Simulation summary

DFT (PBEsol) predicts that Cs2YbBrCl3 (space group #71) (remark: doubtful) has a harmonic mean of the directional hole effective masses of 8.251 m_0. r2SCAN+D3(BJ) gives a sheet of HfSSe (space group #12) (2-layer-thick film) a harmonic mean of the directional hole effective masses of 0.213 m_0.